## SiH2Cl2 adsorbed on Si-terminated PtSi(011) (axes b < a < c) precovered with 17.7 Pt per nm², 1.58 nm² cell
rev-vdW-DF2 results
remark: this method missed its lab check on clean surfaces; an adsorbed state may be short-lived; it may split as it lands
adsorption energy, with more negative values meaning stronger binding: -0.64 eV

## NbN (space group Fm-3m), fully relaxed (001)[100] shear deformation
DFT (r2SCAN) results
remark: in r2SCAN the structure is unstable, or nearly so, even before it's strained
min. Nb-N distance at max. stress (neighbors defined at zero strain): 2.2 Å
length of the longest original Nb–N bond at the stress maximum: 2.22 Å

## Zn2SnO4 (P4122) with Zr on 6.25% of the Zn sites (1.5×10²¹ cm⁻³), periodic array of neutral dopants, site beside 6 O, at the undoped r2SCAN lattice, site symmetry 2, no spin-orbit coupling
LAK on r2SCAN geometries results
remark: not checked against measurements; another form is close in energy, and other methods may prefer it
E$_{F}$ − E$_{CBM}$ of the pure host at equal electron concentration with a homogeneous compensating background charge: 1.916 eV

## amorphous In$_{2}$O$_{3}$, O atom (neighbours In at 2.05 Å (which has 4 O), In at 2.14 Å (4 O), In at 2.24 Å (6 O), In at 2.51 Å (6 O); 1.92 Å from the defect) at an O vacancy with one H 3.8 Å away (charge -1; as H on metal; the missing O was bonded to 3 In; the metals nearest to the vacant site are In at 1.8 Å, In at 1.9 Å, In at 2.2 Å, In at 3.5 Å and In at 3.5 Å)
LAK ΔSCF on r2SCAN geometries results
remark: not checked against measurements; a learned potential made the glass; it may ionize in a larger cell; metals trap two of the electrons, and in HSE06 such forms are almost never as stable as charge +1; without the cell's charged background, about 0.2 eV higher per unit of positive charge
XPS chemical shift ΔE$_{b}$ of the O 1s level relative to its mean in the defect-free film: -0.37 eV

## interstitial O in non-crystalline Ga$_{2}$O$_{3}$, site hosting a peroxo group at defect charge 0, each O bound to two Ga (1.95, 1.97 Å for one and 1.91, 2.03 Å for the other), Fermi level at the bottom of the conduction band, with respect to 1/2 O$_{2}$
DD-PBE0 results
remark: a learned potential made the glass; not checked against measurements, and a related check on crystals missed; one site in one model; includes a lasting rearrangement of the glass
charged-state formation energy (q = -2): -3.44 eV

## bare (110)-oriented tungsten surface, surface W atom (bonded to 10 W, and to O of the adsorbate; level with the adsorbate-free surface's top heavy atom; one of 2 alike) beside the adsorbed product of the step OH* → O* + H* (earlier: OH is adsorbed alone), θ = 0.88 nm⁻²
r2SCAN ΔSCF on r2SCAN+rVV10 geometries results
remark: its lab check passed, but had no case like this; the product may have lower forms
E$_{B}$(W 4f7/2) (E$_{F}$ = 0, calibrated to one experimental line): 31.32 eV
binding energy offset of the tungsten 4f7/2 photoemission peak from the substrate's own peak: -0.08 eV
initial-state term of ΔE$_{B}$(W 4f7/2) relative to the substrate line: 0.06 eV
final-state (screening) contribution to the W 4f7/2 binding energy shift from the substrate line: -0.14 eV

## pre-reactive complex of H with Ta(N(CH$_{3}$)$_{2}$)5 ahead of the gas-phase abstraction to Ta(CH$_{3}$NCH$_{2}$)(N(CH$_{3}$)$_{2}$)4 + H$_{2}$, doublet spin state
PBE0-D3(BJ)//ωB97X-D3(BJ) results
remark: not checked against measurements
H − H(separated reactants) at 298 K: -55.5 kJ mol⁻¹

## α-quartz SiO$_{2}$ (space group P3$_{2}$21), H–P defect pair (H$_\text{i}$–P$_\text{Si}$), spin state with total moment 1 μB for defect charge -1 and 0 μB for defect charge -2, metastable form of the defect at charge -2
HISS results
remark: one charge is never the lowest (negative U); the pair isn't bound at some charges
mass-weighted displacement ΔQ between charge states -1 and -2: 6.54 amu^½ Å
largest atom displacement on changing charge state, -1/-2: 0.85 Å

## reaction Al(CH3)* → Al* + CH3* on Al/Ni-terminated NiAl(110) precovered with 5.3 Al(CH3) per nm², lateral cell area: 0.94 nm²
harmonic transition-state theory on optB88-vdW//rev-vdW-DF2 results
remark: the same calculation in rev-vdW-DF2 missed its lab check on clean surfaces' barriers
log₁₀ of the forward rate constant k$_{f}$ (s⁻¹) at 200 °C: -5.7
log₁₀ of the forward rate constant k$_{f}$ (s⁻¹) at 300 °C: -2.5
log₁₀ of the forward rate constant k$_{f}$ (s⁻¹) at 400 °C: -0.3
log10 k$_{b}$ (s⁻¹ per site, unit coverages) at 300 °C: 8.9

## InGaZnO$_{4}$ (amorphous, surface OH: 6.9 nm⁻²), band of the umbrella of CH3 bonded to Al (2 modes per cell) at the reacting site before the step O-H* + O-AlMe2* → (O)2AlMe* + CH4 (earlier: AlMe3 monomer binds at O-H and loses Me as CH4), A$_{cell}$ = 1.2 nm²
rev-vdW-DF2 results
remark: not checked against measurements; one small patch, and a learned potential made the glass
out-of-plane IR intensity per cell: 6.3 km/mol

## a-InGaZnO (In:Ga:Zn = 2:1:3), Ga atom (neighbours O at 1.80, 1.87 and 1.88 Å; H at 1.61 Å; nearest metal Zn at 2.88 Å; 1.61 Å from the defect) at interstitial H (charge -1; as H on metal; nearest metals Ga at 1.6 Å, In at 2.1 Å, In at 2.9 Å, Zn at 3.4 Å and Ga at 3.7 Å)
r2SCAN ΔSCF results
remark: not checked against measurements; a learned potential made the glass; usually not the lowest form at this charge; includes a lasting rearrangement of the glass; without the cell's charged background, about 0.2 eV higher per unit of positive charge
XPS chemical shift ΔE$_{b}$ of the Ga 2p level relative to its mean in the defect-free film: 0.28 eV

## a shorted capacitor of polar (Pca21) Hf0.5Zr0.5O2 (111) between Rh(111) electrodes, 6 cation planes thick, ordered alloy, fcc Rh strained to fit the film, abrupt single-domain model, polarization counted from cubic fluorite, with 1/2 F added for each outermost cation at its top interface, polarized away from the top interface
PBEsol on r2SCAN+rVV10 geometries results
remark: the same calculation in HSE06 missed its lab check
electron SBH at the interface on the tail side of the polarization vector: 1.84 eV
n-type Schottky barrier with polarisation pointing towards the interface: 1.92 eV
Schottky barrier for holes Φ$_{Bp}$ (P away from the contact): 2.21 eV
hole Schottky barrier height with polarization pointing toward the interface: 2.13 eV

## decomposition SiF$_{3}$CH$_{3}$* → CH$_{3}$* + SiF$_{3}$* on MoSi$_{2}$(110) (tetragonal, Mo/Si-terminated)
harmonic transition-state theory on optB88-vdW//rev-vdW-DF2 results
remark: the same calculation in rev-vdW-DF2 missed its lab check on barriers; DFT didn't follow the whole path
log₁₀ of the forward rate constant k$_{f}$ (s⁻¹) at 200 °C: 1.4
log₁₀ of the forward rate constant k$_{f}$ (s⁻¹) at 300 °C: 3.1
log₁₀ of the forward rate constant k$_{f}$ (s⁻¹) at 400 °C: 4.3
log10 k$_{b}$ (s⁻¹ per site, unit coverages) at 300 °C: 2.3
log₁₀ of the surface reaction probability per collision from the gas phase at 300 °C: -8.7

## ferroelectric Pca2_1 ZrO$_{2}$(111) film sandwiched between Ru(0001) electrodes under short-circuit conditions, 6 cation planes thick, hcp Ru strained to fit the film, abrupt single-domain model, polarization counted from cubic fluorite, with 1/2 H added for each outermost cation at its top interface
TASK on r2SCAN+rVV10 geometries results
remark: not checked against measurements; such voltages were far off in lab checks, mostly with the wrong sign
built-in bias V$_{bi}$ (TE minus BE electron barrier, D = 0): 0.00 V

## interstitial O defect near the a-Al$_{2}$O$_{3}$/β-Ga$_{2}$O$_{3}$ interface with (-201) orientation, 3.1 Å deep in the a-Al$_{2}$O$_{3}$ layer measured from interface 1, with bonds to 2 Al and 1 O when charged +2, and to 3 Al when charged -2
HISS results
remark: one site in one model; shallow levels aren't counted; its depth differs with its charge
preferred charge state for Fermi level at VBM (β-Ga$_{2}$O$_{3}$): 2 e
stable charge state q for E$_{F}$ at conduction-band minimum of β-Ga$_{2}$O$_{3}$: -2 e

## ZnSe, Li–Al defect pair (Li$_\text{Zn}$–Al$_\text{Zn}$), charge 0, Cs symmetry, local vibrational mode: the 5th highest of 6
DFT (r2SCAN) results
harmonic wavenumber ν̃: 346 cm^-1
ω$_{harm}$ (⁶Li substituted for ⁷Li at the defect Li): 347 cm^-1

## the reaction HfHCp(NH)Cl* → HfHCp(NH)* + Cl* on Hf/N-terminated HfN(100)
optB88-vdW//rev-vdW-DF2 results
remark: the same calculation in rev-vdW-DF2 missed its lab check
forward activation barrier from the adsorbed reactant: 0.24 eV

## shorted capacitor of tetragonal (P42/nmc) HfO2 (100) between RuAl(110) electrodes, 8 cation planes thick, clamped to the polar phase's lattice, pseudocubic indices, fourfold axis in the plane along the polar phase's long axis, CsCl-type RuAl strained to fit the film, abrupt single-domain model
LDA on r2SCAN+rVV10 geometries results
remark: not checked against measurements; the film's middle turned polar
E − E$_{polar}$ for the same capacitor stack: 14 meV per formula unit

## β-Si$_{3}$N$_{4}$(0001) with 6.0 NH$_{2}$/nm² and 6.0 NH/nm², band of the antisymmetric N-H stretch of weakly hydrogen-bonded NH2 bonded to Hf and Si (one mode per cell) at the reacting site after the step N-Hf(NH2)(NEtMe)2* + NH3 → N-Hf(NH2)2(NEtMe)* + HNEtMe (earlier: Hf(NEtMe)4 binds at N-H and loses NEtMe as HNEtMe, then NH3 replaces the grafted group's NEtMe with NH2, releasing HNEtMe), A$_{cell}$ = 1.5 nm²
DFT-PBEsol results
remark: not checked against measurements; the product may have lower forms; rough, from few k-points
infrared band strength per cell, summed over the two in-plane axes: 34 km/mol

## Ti substituting for Al at the coincidence interface of Al3Sc(111) with Ti-terminated TiN(111), solute coverage 1 atom per 0.87 nm², 1:4 coincidence cell, 0° rotation, TiN strained -3.4% and -3.4%
DFT (r2SCAN) results
remark: not checked against measurements; an idealized interface, with no sites tried inside the TiN; the conductor would break within itself first
energy to move a solute from a substitutional site in bulk Al$_{3}$Sc to the Al$_{3}$Sc fracture surface (negative if bound): 0.01 eV

## the transition state of the gas-phase protolysis NbCl4F + HF → NbCl3F2 + HCl, singlet path
ωB97X-D3(BJ) results
H-Cl distance (forming bond): 1.51 Å
H–Cl Mayer bond order (forming bond): 0.54

## Aurivillius-phase SrBi2Ta2O9 (space group Cmc21), P on Bi's site
r2SCAN with HSE06 band edges results
remark: the host's gap is unsure; the carriers probably lie mostly on the host's atoms
ε(2+/0) − E$_{v}$: 2.84 eV
E$_{c}$ − ε(2+/0): 0.92 eV

## Y at the coincidence interface of Cu(111) with Ta-terminated trigonal Ta2N(0001), one solute atom per 0.72 nm², matched at 13:9 surface cells, rotated by 13.9°, Ta2N strained by -1.2% and -1.2%
RPBE results
remark: the same calculation in r2SCAN missed its lab check; an idealized interface, with no sites tried inside the Ta2N; the conductor would break within itself first
solute-induced change in the work of separation per solute atom in the Rice-Wang model, solute on the Ta$_{2}$N side after fracture (negative = embrittling): -0.58 eV

## gaseous V(SMe)4, name: tetrakis(methanethiolato)vanadium
ωB97M-V//ωB97X-D3(BJ) results
vanadium 3d content of the orbital containing the added electron in the relaxed negative ion: 65 %
sulfur 3p content of the orbital containing the added electron in the relaxed negative ion: 32 %
√⟨r²⟩ of the excess-electron orbital at the anion's equilibrium structure: 1.7 Å